Simulation summary

HISS run on Al1 Co1 Rh1 Zr1 [F-43m, cubic] (remark: not the ground state) finished: frequency of the lowest Γ-point optical mode (negative values denote imaginary frequencies) = 179.4 cm^-1
GAM run on Cd1 Hg3 S1 Te3 [Amm2, orthorhombic], +1.6% biaxial strain in the (001) plane, other dimensions held finished: strain energy per atom = 2.844 meV atom⁻¹, ⟨σ∥⟩ (tension positive) = 0.959 GPa
PET-OMat-S (machine-learned potential) run on Cu1 Ga1 Te4 Zn2 [I-42m, tetragonal] finished: formation energy = -0.38 eV atom⁻¹
PBEsol run on La1 Pr1 Pt10 [Immm, orthorhombic] finished: formation energy = -0.70 eV atom⁻¹
GFN1-xTB (tight binding) run on Ga4AlPAs4 [R3m], -0.75% biaxial strain in the (0001) plane finished: V/N = 23.0 Å³/atom
mBJ run on B4 magnesium selenide finished: calculated bandgap energy = 4.07 eV; vs observed: MgSe (zinc blende, F-43m): band gap 4.05 eV (300 K)
HSE06 run on Ag3 As1 Na3 Sb1 [R3m, rhombohedral] finished: calculated bandgap energy = 0.70 eV
HSE06 run on Al1 N7 Sc6 [Immm, orthorhombic], -1.6% biaxial strain in the (001) plane finished: calculated Eg^dir = 1.377 eV, strain energy per atom = 9.317 meV atom⁻¹, ⟨σ∥⟩ (tension positive) = -8.763 GPa